rutile GeO2 (P42/mnm, No. 136), As(Ge)-F(O) complex, charge +1, spin 1/2, about Cs symmetry, nucleus: Ge with 6 O at 1.84 to 1.93 Å, 2.84 Å from the atom with the most spin; DD-PBE0 on HSE06 geometries (remark: this charge is never the stable one); quadrupole coupling eQVzz/h of ⁷³Ge 20.6 MHz; net spin on the atom (in its Voronoi cell) 0.005 electrons